With PBE, we obtain for double perovskite Cs₂AgAsCl₆ (Fm3̄m) ([001] axis strained uniaxially by +2.4%) a density of 3.696 g/cm³, a mean distance to the nearest neighbour of 2.787 Å, a shortest distance from Cs to its first shell of neighbours of 3.710 Å, a longest distance from Cs to its first shell of neighbours of 3.767 Å and a mean transverse strain of -0.758 %.

With PET-OMAD-S (machine-learned potential), we obtain for KLaAsCl (R3m) an elastic constant C44 of 14.29 GPa.

Calculations on Au₂CuSn₃ (C2/m) (ε_biax = -3.6% in the (100) plane) with BLYP yield a density of states within about 0.4 eV of the Fermi level of 0.408 states/eV per atom, an energy relative to the unstrained cell of 15.57 meV/atom and a mean in-plane stress, positive in tension of -3.130 GPa.

Calculations on K₂Hg₃Ge₂S₈ (C2) ([001]–[010] shear strain: +2.25%) with PW91 yield a computed smallest direct gap of 2.003 eV.